Computed values

r²SCAN+SOC predicts that cadmium on the indium site in trigonal In₂PtMg₆ [P31m] (1 in every 12 substituted) has a density of states within about 0.4 eV of the Fermi level of 0.334 states/eV per atom.
r2SCAN gives molybdenum on the manganese site (next to 4 Co and 4 Mn) in cubic SnCoMn₂ [F4̄3m] (1 in every 16 substituted) a density of states within about 0.4 eV of the Fermi level of 0.780 states/eV per atom, a spin polarisation near the Fermi level of -42.55 %, a net spin moment of the cell of 61.56 μB and a largest spin moment on one atom of 3.600 μB.